First-principles data

DFT-PBEsol gives monoclinic Mg3GeC2N6 in C2/m a calculated E_g of 2.3 eV. SevenNet-0 (machine-learned potential) predicts that trigonal PbCdSnS3 in P3m1 ((0001)-plane biaxial strain: +0.75%) has a strain energy of 0.609 meV/atom and a mean biaxial stress (tension positive) of 0.533 GPa. DFT (r2SCAN) gives monoclinic Y5GaN6 in P2/m a calculated E_g of 0.9 eV. PBEsol+DMFT gives tetragonal YCoIn5 in P4/mmm a largest paramagnetic-state d-shell local moment at long times of 0.121 Bohr magnetons, an instantaneous d-shell moment (maximum over sites) of 1.383 Bohr magnetons and an effective mass enhancement of 1.172. evGW0@PBEsol predicts that CaSnSeO6 in P312 has a calculated E_g of 4.9 eV. DFT (r2SCAN) gives hexagonal NiCu2Sn2 in P-6m2 ([1-100], [0001] shear strain component = +2.4%) a calculated E_g of 0.0 eV. MACE-MPA-0 (machine-learned potential) gives YAl3O6 in R-3 an incompressibility of 174 GPa. DFT-PBEsol predicts that tetragonal Rb2CaCl2I2 in I4/mmm has a conduction-band effective mass of 0.33 m₀.